| Formula | Space group | Method | Bulk modulus K [GPa] |
|---|---|---|---|
| Ca3Ni4Si4 | Immm | r2SCAN | 98 |
| orthorhombic Ca₂CuP | Amm2 | r2SCAN | 53 |
| rhombohedral NaNdSe₂ | R3̄m | r2SCAN+rVV10 | 41 |
| tetragonal La₅YMg₄ | P4/mmm | r2SCAN | 34 |